First-principles data

At the DD-PBE0 on HSE06 geometries level, a complex of interstitial H and a Zn vacancy in InGaZnO$_4$ (indium gallium zinc oxide) (#10) (Ga and Zn ordered in rows, charge 0, spin 1/2, about C1 symmetry, nucleus: In with 6 O at 2.14 to 2.24 Å, 3.08 Å from the atom with the most spin) (remark: this charge is never the stable one) shows a ¹¹⁵In nuclear quadrupole coupling constant of 184 MHz and a net spin within the atom's Voronoi cell of -0.002 electrons. According to HISS, oxygen vacancy near the a-SiO$_2$/a-InGaZnO$_4$ interface (model 2) (layer: amorphous SiO$_2$, distance from interface 1: 0.4 Å, bonded atoms: 2 In + 1 Si) (remark: one site in one model; shallow levels aren't counted; includes a wider rearrangement of the stack) has a lowest-formation-energy charge state with the Fermi level at the valence band edge of amorphous InGaZnO$_4$ of 2 e and a stable charge state at the CBM of amorphous InGaZnO$_4$ of 0.00 e. According to r2SCAN+rVV10, tetragonal (P42/nmc) ZrO2 with Mg on 3.12% of the cation sites and compensating vacancies on 1.56% of the O sites (clamped to the polar phase's (001) plane at -2% biaxial strain, in its own lowest orientation, one quasi-random Zr31MgO63 cell) (remark: this method missed its lab check) has a tr(ε^S)/3 (static, relative) of 37.4, a static ε^S$_{33}$ in the film frame, with the fourfold axis in the film plane of 50.0, a lowest principal static κ at fixed strain of 19.1, an intermediate principal static dielectric constant (strain-clamped) of 42.5 and a largest principal static relative permittivity ε^S of 50.5. At the r2SCAN+rVV10 level, one HF molecule in amorphous SiOCN (hydrogen content 11 at.%, cell composition Si$_{40}$O$_{40}$N$_{18}$C$_{10}$H$_{14}$) (single-cell bottleneck in a ring containing 7 silicon, 2 nitrogen and 5 oxygen atoms, center-to-nearest-atom distance 1.57 Å in the pristine glass, closest approach 1.43 Å between H and O) (remark: the glass is a bond-switching model; for the intact gas, which may also react with the glass) shows a hop length of 4.7 angstrom, a maximum host-atom displacement between the endpoints of the migration step of 0.3 angstrom, a hopping barrier for that one jump from its shallower minimum, using coarser settings of 1.28 eV and a single-jump E$_a$ from the more stable side (coarser settings) of 1.31 eV. At the PBEsol on HSE06 geometries level, a complex of a C vacancy and O replacing C in 4H-carborundum (4H polytype, charge +1, spin 1/2, on the hexagonal site of C and the quasi-cubic site of C, about Cs symmetry, nucleus: Si with 2 C at 2.02 to 2.03 Å and 3 Si at 2.35 to 2.63 Å, 2.62 Å from the atom with the most spin) (remark: the isotropic part lacks core polarization) shows an isotropic HFCC of ²⁹Si of 39.4 MHz and a ²⁹Si dipolar hyperfine coupling T (A∥ = a$_{iso}$ + 2T) of -6.88 MHz. At the HSE06+rVV10 on r2SCAN+rVV10 geometries level, one Ir atom on free-standing monolayer 1H-MoS2 with a 21.8° tilt boundary of pentagons and heptagons, with S-S bonds (remark: not checked against measurements; the path didn't fully converge; a trap on the path costs more to leave; assumes that the spin changes freely; leaving the opening costs more) shows a through-sheet diffusion barrier from where the atom lands of 0.73 eV. At the r2SCAN ΔSCF level, an O atom (of a hydroxyl; neighbours Zn at 1.97 Å (which has 4 O), In at 2.13 Å (6 O); H at 0.986 Å; 0.99 Å from the defect) at interstitial H (charge +1; as a hydroxyl; nearest metals Zn at 2.6 Å, In at 2.6 Å, In at 2.8 Å, Zn at 2.8 Å and Ga at 3.0 Å) in amorphous oxide with a metal composition of In:Ga:Zn = 1:1:2 (remark: a learned potential made the glass; without the cell's charged background, about 0.2 eV higher per unit of positive charge) shows a XPS chemical shift ΔE$_b$ of the O 1s level relative to its mean in the defect-free film of 1.01 eV. At the RPBE on rescaled r2SCAN geometries level, a freestanding 1.12 nm thick membrane with (10$\bar{1}$0) surface orientation, made of MoP (molybdenum monophosphide) (#187) (thickness: 8 atomic layers, surfaces: nonequivalent, top termination: P) (remark: not checked against measurements) shows an energy ΔE above the bulk crystalline phase (T = 0 K) of 0.314 eV per atom and an excess energy normalized by the nominal surface area at 0 K of 1.93 J/m^2.